monoclinic Si2GeN4 (space group P21/m), uniaxially strained by +2% along [010], zero transverse strain | GFN1-xTB (tight binding) | effective mass of electrons 0.97 m0
tetragonal Ga2InP3 (space group I-4m2), -1.2% strain applied along the [100] axis | r2SCAN meta-GGA | effective mass of electrons 0.13 m0
trigonal AlIn2P2As (space group P3m1) | DFT (PBEsol) | effective mass of electrons 0.07 m0
SnGe2SiO8 (space group C2/m), -0.5% biaxial strain in the (001) plane | PBEsol+D3 | effective mass of electrons 0.26 m0